Calculated properties

compound	space group	system	method	remark	result
Ni7Ru	Fm-3m	interstitial He	r²SCAN	in a cell of 16 atoms	binding energy of one added He atom -4.35 eV; volume that one added He atom takes up 8.3 Å³
tetragonal Ru₂Ge₃	-	helium interstitial defect (Heᵢ)	r²SCAN	-	binding energy of one added He atom -2.78 eV; volume that one added He atom takes up 6.4 Å³; change of the cell's net moment with one He atom added 0.00 μB